Crystal & Case & Theory & Remark & Result \\
\hline
an O vacancy near the interface of amorphous HfO2 on amorphous In3GaZn2O8 & 0.7 Å into the amorphous In3GaZn2O8 from interface 2, at a site bonded to 1 Hf + 3 In & TASK & one site in one model; a metastable level in HSE06; the glass itself may hold the carrier; the same calculation in HSE06 missed its lab check & thermodynamic transition level ε(+1/0) relative to the valence band maximum of amorphous In$_{3}$GaZn$_{2}$O$_{8}$ 1.44 eV \\
oxygen vacancy with incorporated nitrogen near the interface between amorphous Al$_{2}$O$_{3}$ and the amorphous In$_{3}$GaZn$_{2}$O$_{8}$ beneath it & 0.4 angstroms inside the Al$_{2}$O$_{3}$ (amorphous) from interface 1 & TASK & one site in one model; the same calculation in HSE06 missed its lab check & thermodynamic transition level ε(+2/+1) relative to the valence band maximum of amorphous In$_{3}$GaZn$_{2}$O$_{8}$ 0.43 eV; thermodynamic transition level ε(+1/-1) relative to the valence band maximum of amorphous In$_{3}$GaZn$_{2}$O$_{8}$ 0.53 eV \\